{"formula": "NaSr₂IO₆", "sg": "P2₁/c", "xc": "r2SCAN", "mass per unit volume [g/cm3]": 5.14, "formation energy with respect to competing phases [meV atom⁻¹]": -56, "cohesion energy [eV per atom]": 4.28}